First-principles data

crystal & symmetry & theory & mean distance from the Na site to its first shell of neighbours [Å] \\
\hline
Nb$_{4}$Na$_{2}$O$_{11}$ & C2/m & PBEsol & 2.297 \\